Computed values

We ran GGA-PBEsol on an In4CuNi(101) slab in P4/mmm (3.6 Å thin film) and found that its calculated band gap Eg is 0.00 eV.